{"formula": "one extra H2O molecule (intact or dissociated into two OH groups) in amorphous In-Ga-Zn-O (In:Ga:Zn = 1:2:1)", "case": "at a site beside a void where it rests at charge 0 as two hydroxyls, with O bonded to Ga at 1.88 Å, Ga at 1.90 Å, and O bonded to Ga at 1.98 Å, Ga at 2.00 Å", "xc": "HISS", "remark": "a learned potential made the glass; not checked against measurements, and a related check on crystals missed; one site in one model", "ΔE(molecule → 2 OH) [eV]": -0.60}
{"formula": "one added water molecule (whole or as two hydroxyls) in amorphous In-Ga-Zn oxide (In:Ga:Zn = 4:2:3)", "case": "at a site beside a void where it rests at charge 0 as two hydroxyls, with O bonded to In at 2.19 Å, In at 2.19 Å, Ga at 2.29 Å, and O bonded to In at 2.13 Å, In at 2.16 Å", "xc": "HSE06 (relaxed in HSE06)", "remark": "a learned potential made the glass; not checked against measurements, and a related check on crystals missed; one site in one model", "ΔE(molecule → 2 OH) [eV]": -0.22}